Crystal; Space group; Method; Remark; ΔH_mix relative to Ca2Cu3O5 (Cmmm) and Ca2Co3O5 (Cmmm) [meV atom⁻¹]
Ca2Co2CuO5; #38; r²SCAN; doubtful: the cell and its end members may not have kept one structure; 0.917